{"formula": "BaPt4Si4", "case": "slab model of the (100) surface, thickness: approx. 13 Å, indexing: ordered cell, substitution: Ir for outermost Pt", "xc": "mBEEF", "remark": "doubtful", "density of states within about 0.2 eV of the Fermi energy [states/eV per atom]": 0.321}
{"formula": "WP4", "sg": "C2/c", "case": "(001) surface, 10.9 Å film", "xc": "r²SCAN", "density of states within about 0.2 eV of the Fermi energy [states/eV per atom]": 0.319}
{"formula": "Ag2Al", "sg": "#129", "case": "(100)-oriented surface, 10.0 Å slab", "xc": "GGA-PBEsol", "remark": "doubtful", "density of states within about 0.2 eV of the Fermi energy [states/eV per atom]": 0.355}
{"formula": "Cr3V5", "sg": "#123", "case": "(110)-oriented surface, 4.1 Å slab", "xc": "HSE06", "remark": "doubtful", "density of states within about 0.2 eV of the Fermi energy [states/eV per atom]": 0.946}
{"formula": "CuHfSi2", "case": "slab model of the (100) surface, thickness ~7 Å, Ni replacing the outermost Cu atoms", "xc": "GGA-PBEsol", "density of states within about 0.2 eV of the Fermi energy [states/eV per atom]": 0.527}
{"formula": "Sc5RhIn4", "sg": "P4/mmm", "case": "(110) surface, 8.9 Å film", "xc": "HSE06", "remark": "doubtful", "density of states within about 0.2 eV of the Fermi energy [states/eV per atom]": 0.448, "spin polarization ratio near the Fermi energy [%]": -3.69}
{"formula": "AuCaCuGe2", "sg": "#119", "case": "(100)-oriented surface, 10.6 Å slab", "xc": "LDA", "density of states within about 0.2 eV of the Fermi energy [states/eV per atom]": 0.453}
{"formula": "CrCo3", "sg": "I4/mmm", "case": "(100) surface, 3.5 Å film", "xc": "r²SCAN", "density of states within about 0.2 eV of the Fermi energy [states/eV per atom]": 0.842, "spin polarization ratio near the Fermi energy [%]": -45.89, "largest local magnetic moment (spin contribution) [μB]": 3.835}
{"formula": "Ga2LaNiRh", "sg": "#129", "case": "(100)-oriented surface, 8.5 Å slab", "xc": "BEEF-vdW", "density of states within about 0.2 eV of the Fermi energy [states/eV per atom]": 0.753}
{"formula": "Mg6CuZn", "sg": "I4/mmm", "case": "(100) surface, 11.0 Å film", "xc": "HSE06", "remark": "doubtful", "density of states within about 0.2 eV of the Fermi energy [states/eV per atom]": 0.373}
{"formula": "Co2NiPd", "sg": "#119", "case": "(100)-oriented surface, 7.3 Å slab", "xc": "GGA-PBEsol", "density of states within about 0.2 eV of the Fermi energy [states/eV per atom]": 1.222, "spin polarization ratio near the Fermi energy [%]": -73.23, "largest local magnetic moment (spin contribution) [μB]": 1.979}
{"formula": "MoNiRu2", "case": "slab model of the (100) surface, t_film ≈ 8 Å, surface ∥ parent {11-20}_hex, Pt replacing the outermost Ni", "xc": "HSE06", "density of states within about 0.2 eV of the Fermi energy [states/eV per atom]": 0.628}
{"formula": "Ag8Sb", "sg": "#139", "case": "(100)-oriented surface, 13.0 Å slab", "xc": "r²SCAN", "density of states within about 0.2 eV of the Fermi energy [states/eV per atom]": 0.323}
{"formula": "As2Cu2Y", "sg": "#164", "xc": "r2SCAN-L", "density of states within about 0.2 eV of the Fermi energy [states/eV per atom]": 0.476}
{"formula": "LaPdSb2", "sg": "P4/nmm", "case": "(100) surface, 8.9 Å film", "xc": "HSEsol", "density of states within about 0.2 eV of the Fermi energy [states/eV per atom]": 0.573}
{"formula": "Au2NiZn", "sg": "#99", "xc": "GGA-PBEsol", "density of states within about 0.2 eV of the Fermi energy [states/eV per atom]": 0.387, "mean carrier speed at the Fermi energy [10⁵ m/s]": 6.484, "modulus of rigidity (Hill average) [GPa]": 31.39, "E_VRH [GPa]": 88.63, "c11 [GPa]": 206.7, "c12 [GPa]": 151.2}
{"formula": "AgCa5", "sg": "#123", "case": "(110)-oriented surface, 5.3 Å slab", "xc": "LDA", "density of states within about 0.2 eV of the Fermi energy [states/eV per atom]": 0.701}
{"formula": "C2Hf4InSb", "case": "slab model of the (11-20) surface, around 8 Å in thickness, indices relative to the ordered structure's axes", "xc": "LDA", "density of states within about 0.2 eV of the Fermi energy [states/eV per atom]": 0.537}
{"formula": "Cu8Pd", "case": "slab model of the (100) surface, slab thickness ca. 12 Å, Miller indices {110} in the underlying cubic lattice, Ag substitution at the outermost Cu positions", "xc": "WC", "remark": "doubtful", "density of states within about 0.2 eV of the Fermi energy [states/eV per atom]": 0.306}
{"formula": "AsC2GaTi4", "sg": "#187", "case": "(11-20)-oriented surface, 4.6 Å slab", "xc": "HSE06", "density of states within about 0.2 eV of the Fermi energy [states/eV per atom]": 0.273}
{"formula": "Au2In", "sg": "#140", "case": "(101)-oriented surface, 11.4 Å slab", "xc": "r²SCAN", "density of states within about 0.2 eV of the Fermi energy [states/eV per atom]": 0.360}
{"formula": "AuRu4Sc5", "sg": "#123", "case": "(110)-oriented surface, 4.5 Å slab", "xc": "r2SCAN+SOC", "remark": "doubtful", "density of states within about 0.2 eV of the Fermi energy [states/eV per atom]": 0.618}
{"formula": "CaGe2Rh2", "sg": "#129", "xc": "LDA", "density of states within about 0.2 eV of the Fermi energy [states/eV per atom]": 0.454}
{"formula": "Al3Nb2Ru6Ti", "sg": "#71", "case": "(001)-oriented surface, 6.5 Å slab", "xc": "GGA-PBEsol", "remark": "doubtful", "density of states within about 0.2 eV of the Fermi energy [states/eV per atom]": 0.683}
{"formula": "BaGaNiPd", "sg": "#160", "xc": "r²SCAN", "density of states within about 0.2 eV of the Fermi energy [states/eV per atom]": 0.489, "mean carrier speed at the Fermi energy [10⁵ m/s]": 4.568}
{"formula": "Ca2CuMg2", "case": "slab model of the (11-20) surface, thickness: approx. 8 Å, indexing: ordered cell, substitution: Sr for outermost Ca", "xc": "r²SCAN", "density of states within about 0.2 eV of the Fermi energy [states/eV per atom]": 0.829}
{"formula": "Ir5Rh", "sg": "Amm2", "case": "(110) surface, 3.5 Å film", "xc": "GAM", "density of states within about 0.2 eV of the Fermi energy [states/eV per atom]": 1.616}
{"formula": "AgAu2Ca3In3", "sg": "#189", "case": "(10-10)-oriented surface, 6.8 Å slab", "xc": "r2SCAN+SOC", "remark": "doubtful", "density of states within about 0.2 eV of the Fermi energy [states/eV per atom]": 0.487}
{"formula": "NbMoSi", "sg": "P-62m", "case": "(10-10) surface, 6.0 Å film", "xc": "HSE06", "density of states within about 0.2 eV of the Fermi energy [states/eV per atom]": 0.443}
{"formula": "N4NbTi4", "sg": "#87", "case": "(100)-oriented surface, 13.3 Å slab", "xc": "GGA-PBEsol", "density of states within about 0.2 eV of the Fermi energy [states/eV per atom]": 0.547}
{"formula": "C4NbTa2V", "sg": "#166", "xc": "r²SCAN", "density of states within about 0.2 eV of the Fermi energy [states/eV per atom]": 0.371}
{"formula": "RuCo3", "sg": "P-3m1", "case": "(10-10) surface, 11.1 Å film", "xc": "GGA-PBEsol", "density of states within about 0.2 eV of the Fermi energy [states/eV per atom]": 1.044, "spin polarization ratio near the Fermi energy [%]": -36.55, "largest local magnetic moment (spin contribution) [μB]": 1.846}